At the PET-OMAD-S (machine-learned potential) level, a neutral In interstitial in In5AlP4As2 (P3m1) (36-atom cell, from the pure elements) shows a formation energy of 1.97 eV.
At the LDA level, a neutral vacant Sb site (VSb) (site 4 of 5) in Al6AsSb5 (No. 6) (24-atom host supercell, chemical potentials taken from the elemental phases) (remark: doubtful: it includes the strain energy of another functional's geometry) shows a formation energy of 3.65 eV.
According to LAK, a neutral vacant Sn site (VSn) in β-tin nitride (N-rich environment, 28 atoms per supercell) (remark: doubtful: it includes the strain energy of another functional's geometry) has a formation energy of 8.94 eV.
According to PET-OMat-S (machine-learned potential), a neutral B interstitial in NaGa4 (I4/mmm) (25-atom cell, Ga-rich) has a formation energy of 2.25 eV.
At the LDA level, a neutral S self-interstitial (S_i) in ordered MoS0.5Se1.5 (No. 156) (24-atom host supercell, chemical potentials taken from the elemental phases) (remark: doubtful: it includes the strain energy of another functional's geometry) shows a formation energy of 1.36 eV.
According to r²SCAN, the neutral H interstitial (H_i) in CHf4N3 (No. 221) (32-atom host supercell, chemical potentials taken from the elemental phases) has a formation energy of 1.66 eV.
According to r²SCAN+rVV10, the neutral Li interstitial (Li_i) in Al3Na7O8 (No. 2) (36-atom host supercell, chemical potentials taken from the elemental phases) has a formation energy of 1.31 eV.
At the GGA-PBEsol level, a neutral Se vacancy in Zn2SeTe (R3m) (28-atom cell, from the pure elements) shows a formation energy of 3.28 eV.
According to PW91, a neutral vacant Cd site (VCd) (next to 1 S and 3 Se) in Cd2S3SeZn2 (No. 156) (32-atom host supercell, chemical potentials taken from the elemental phases) (remark: doubtful: it includes the strain energy of another functional's geometry) has a formation energy of 2.13 eV.
At the MACE-MPA-0 (machine-learned potential) level, a neutral vacant Ti site (VTi) in Mo3N4Ti (No. 187) (+1.5% biaxial (0001) strain, 32-atom supercell, elemental reference states) shows a formation energy of 2.97 eV.
At the SevenNet-l3i5 (machine-learned potential) level, a neutral vacant N site (VN) (site 1 of 8) in Al3BGaIn4N12Sc3 (No. 143) (24-atom host supercell, chemical potentials taken from the elemental phases) shows a formation energy of 3.22 eV.
At the MACE-MPA-0 (machine-learned potential) level, a neutral vacant Li site (VLi) in lithium zirconium nitride (No. 164) (45-atom host supercell, chemical potentials taken from the elemental phases) shows a formation energy of 1.54 eV.